DFT results

According to vdW-DF-C09, the (1 1 0) surface plane of tetragonal AgCu (P4/mmm) (film 6.1 angstroms in thickness) (remark: doubtful) has a near-Fermi-level density of states (DOS, window half-width ≈ 0.2 eV) of 0.264 states/eV per atom.
At the BEEF-vdW level, hexagonal MnCuGa (P63/mmc) shows a net magnetic moment μ of 1.05 Bohr magnetons per atom.
At the SevenNet-0 (machine-learned potential) level, Mg2Pd3Sn3 (P63/mcm) shows a Hill-averaged shear modulus GH of 19.24 GPa, a Young's modulus (Voigt–Reuss–Hill average) of 53.70 GPa, an elastic stiffness constant C11 of 124.1 GPa, an elastic stiffness constant C12 of 83.80 GPa, an elastic stiffness constant C13 of 59.27 GPa and an elastic stiffness constant C33 of 122.2 GPa.
At the DFT (r2SCAN) level, the (1 0 0) surface plane of monoclinic V2O3 (C2/m) (film 5.0 angstroms in thickness) shows a near-Fermi-level density of states (DOS, window half-width ≈ 0.2 eV) of 0.665 states/eV per atom.